DFT results

* C2H4N3O4PZn (Pca21): r2SCAN+rVV10 ⟨q_Bader⟩(Zn) 1.38 e, ⟨q_Bader⟩(C) 1.11 e, ⟨q_Bader⟩(P) 3.88 e, ⟨q_Bader⟩(O) -1.51 e, ⟨q_Bader⟩(N) -1.01 e, ⟨q_Bader⟩(H) 0.39 e